Computed values

According to DFT-r2SCAN, the (11-20) surface of AuCu3Sn2Bi2 [P3m1] (4.3 Å film) (remark: doubtful) has a near-Fermi-level density of states (DOS, window half-width ≈ 0.2 eV) of 0.320 states/eV per atom. At the DFT-r2SCAN level, a tetragonal Pd₂ZrLa(110) slab [P4/mmm, tetragonal] (t_film = 9.5 Å) (remark: doubtful) shows a near-Fermi-level density of states (DOS, window half-width ≈ 0.2 eV) of 0.850 states/eV per atom. At the DFT-PBEsol level, Sr2IrCuO6 [I4/m] (remark: not the ground state) shows an elastic constant C13 of 109.6 GPa, an elastic constant C33 of 144.9 GPa, an elastic constant C44 of 41.86 GPa, a maximum local spin moment of 1.020 μB, a VRH Poisson's ratio of 0.340 and a polycrystalline longitudinal sound velocity of 5.208 km s⁻¹. According to DFT-PBEsol, cubic ordered In₀.₇₅Ga₀.₂₅Se [Pm3̄m, cubic] has a near-Fermi-level density of states (DOS, window half-width ≈ 0.4 eV) of 0.385 states/eV per atom and a frequency of the highest optical mode at Γ in the computed cell of 155.2 cm⁻¹. According to DFT-HSE06, a neutral platinum-site vacancy in tetragonal Al₆PtSr [P4/mmm, tetragonal] (pure-element reservoirs, 32-atom supercell) (remark: doubtful: it includes the strain energy of another functional's geometry) has a defect formation energy of 4.5 eV. According to DFT-HSE06, a zirconium atom occupying a titanium lattice site in orthorhombic PdTiSi [Pnma, orthorhombic] (1 of 8 replaced) has a computed highest occupied to lowest unoccupied eigenvalue gap of 0.000 eV. At the DFT-HSE06 level, Si substituting for V (12-fold site) in V5Se4 [I4/m] (6.67% Si) shows a near-Fermi-level density of states (DOS, window half-width ≈ 0.4 eV) of 0.256 states/eV per atom. According to DFT-HSE06, a silver atom occupying a ruthenium lattice site (14-fold site) in tetragonal Al₂RhRu₂Nb [P4mm, tetragonal] (1 of 8 replaced) has a substitution energy of 2.5 eV. At the DFT-PBEsol level, a neutral cesium-site vacancy (site 1 of 2) in rhombohedral RhCs₃F₆ [R3̄, rhombohedral] (pure-element reservoirs, 30-atom supercell) shows a defect formation energy of 3.2 eV. At the sX-LDA level, monoclinic ordered Cd₀.₂Zn₀.₈Te [Cm, monoclinic] shows a computed E_g of 1.7 eV. According to PET-MAD-S 1.6 (machine-learned potential), hexagonal Ba₃Na₃AsSb₂ [P6̄2m, hexagonal] has an atomic volume of 34 Å³/atom. According to RPA@r2SCAN, cubic CuZn₃O₄ [Pm3̄m, cubic] (remark: doubtful: it includes the strain energy of another functional's geometry) has an E_form of -1.4 eV per atom. At the vdW-DF-cx level, tetragonal CdAlIn₆Mg₈ [I4/mmm, tetragonal] shows a computed E_g of 0.0 eV. At the DFT-r2SCAN level, monoclinic ordered Hf₀.₂₅Ti₀.₇₅TaCr [P2/m, monoclinic] shows a near-Fermi-level density of states (DOS, window half-width ≈ 0.4 eV) of 0.936 states/eV per atom and a mixing energy relative to TiTaCr and HfTaCr in the Imma structure of 5.960 meV/atom. According to DFT-PBEsol, TiCoNiGa [F-43m] has a near-Fermi-level density of states (DOS, window half-width ≈ 0.2 eV) of 0.924 states/eV per atom, an average Fermi velocity of 2.505 10⁵ m/s, a degree of spin polarisation around E_F of -4.00 %, an isotropic shear modulus μ (Hill approximation) of 54.79 GPa, a Hill-averaged Young's modulus of 150.3 GPa and an elastic constant C11 of 219.0 GPa. At the DFT-PBEsol level, a titanium atom occupying a bismuth lattice site in rhombohedral BiTaNa₂O₆ [R3, rhombohedral] (1 of 4 replaced) (remark: doubtful) shows a M_tot per cell of 0.333 μB and a maximum local spin moment of 0.035 μB.